Calculated properties

(101)-oriented alpha-cristobalite SiO2 with 4.9 Q3 Si-OH surface sites per nm², band of the O-H stretch of weakly hydrogen-bonded OH bonded to B (one mode per cell) at the reacting site before the step B-O-H* + Hf(NMe2)4 → B-O-Hf(NMe2)3* + HNMe2 (earlier: BCl3 binds at O-H and loses Cl as HCl, then H2O replaces the grafted group's Cl with OH, releasing HCl (twice)), 1.6 nm² cell by PBEsol (remark: not checked against measurements) -> out-of-plane IR intensity per cell 34 km/mol